Calculated properties

Q: What does PET-OMat-S (machine-learned potential) give for TaW(311) in Fd3̄m (film 3.9 angstroms in thickness)?
A: The E_surf is 3.04 J/m².

Task: estimate the DFT (PBEsol) result for HfNTa₂(100) in P4/nmm (film 4.9 angstroms in thickness).
Answer: E_surf 2.70 J/m²

Q: What does HISS+SOC give for FeMoV₂(110) in Fm3̄m (film 8.3 angstroms in thickness) (remark: doubtful: it includes the strain energy of another functional's geometry)?
A: The E_surf is 3.46 J/m².

Task: estimate the SevenNet-0 (machine-learned potential) result for the (11-20) surface of CrAlF6 in R-3 (12.4 Å film).
Answer: E_surf 0.81 J/m²

Q: What does DFT (PBEsol) give for NaO₆Pb₂Ru(001) in P2₁/c (film 4.0 angstroms in thickness)?
A: The E_surf is 0.70 J/m².

Task: estimate the GAM result for BCo₂ScSi(100) in I4mm (film 5.4 angstroms in thickness) (remark: doubtful: it includes the strain energy of another functional's geometry).
Answer: E_surf 2.60 J/m²

Q: What does rVV10 give for BaCuIr(100) in C2/m (film 21.2 angstroms in thickness) (remark: doubtful: it includes the strain energy of another functional's geometry)?
A: The E_surf is 0.70 J/m².

Task: estimate the r2SCAN meta-GGA result for CoFe₄Ni₂Pd(100) in I4mm (film 7.2 angstroms in thickness).
Answer: E_surf 2.25 J/m²

Q: What does PET-OMat-S+D3(BJ) (machine-learned potential) give for AgBaSbSe₃(001) in P2₁/m (film 9.0 angstroms in thickness)?
A: The E_surf is 0.48 J/m².

Task: estimate the DFT (PBEsol) result for the (11-20) surface of SrMgAu2Ge2 in P-3m1 (6.6 Å film).
Answer: E_surf 0.94 J/m²

Task: estimate the PET-MAD-S 1.6+D3(BJ) (machine-learned potential) result for AlNaPo₂(101) in I4/mcm (film 10.7 angstroms in thickness).
Answer: E_surf 0.50 J/m²

Task: estimate the DFT (PBEsol) result for Au₂Mg₃Pt(101) in P4/mmm (film 6.0 angstroms in thickness).
Answer: E_surf 1.30 J/m²

Q: What does PBEsol+SOC give for Hf₂MnRh(110) in Fm3̄m (film 4.5 angstroms in thickness)?
A: The E_surf is 2.16 J/m².

Q: What does HSE06 hybrid DFT give for CdInPSe(112̄0) in R3m (film 6.3 angstroms in thickness)?
A: The E_surf is 0.52 J/m².

Task: estimate the r2SCAN+SOC result for Cu₂GeHgS₃Te(010) in Cm (film 7.9 angstroms in thickness) (remark: doubtful: it includes the strain energy of another functional's geometry).
Answer: E_surf 0.36 J/m²

Q: What does r2SCAN+rVV10 give for the (100) surface of Sr4PbS5 in I4/mmm (4.2 Å film)?
A: The E_surf is 0.79 J/m².